First-principles data

| Compound | Case | Functional | Remark | gas-phase electronic contribution to the activation free energy at 25 °C [kJ mol⁻¹] | Solvation contribution to the Gibbs free energy of activation (implicit solvent, 25 °C) [kJ mol⁻¹] | Zero-point component ΔE$_{ZPE}$ of the Gibbs activation energy at 25 °C [kJ mol⁻¹] | Thermal enthalpy contribution to ΔG‡ at 25 °C [kJ mol⁻¹] | Entropic component of the activation free energy (−TΔS, 25 °C) [kJ mol⁻¹] |
|---|---|---|---|---|---|---|---|---|
| the aqueous cleavage of the Si-Si bond of SiF3-SiH3 (a cluster model of silicon) by OH⁻ | 3 further explicit waters, etchant at 1 mol/L, associative path | ωB97M-V/SMD//B3LYP-D4 | this method missed its lab check | 58.8 | 20.8 | -7.4 | -1.2 | 1.5 |